First-principles data

We ran r2SCAN+rVV10 on GaAl3Te6 (Pm) and found that its formation enthalpy is -0.45 eV per atom. We ran r²SCAN on Na₃CuMgMo₃O₁₂ (Ia-3, cubic) and found that its formation enthalpy is -2.17 eV per atom. When Ti₅Rh₈Ga₃ (Cm, monoclinic) is calculated with r²SCAN, the formation enthalpy is -0.87 eV per atom. When NbPt₃ (I4/mmm, tetragonal) is calculated with r2SCAN+rVV10, the formation enthalpy is -0.71 eV per atom.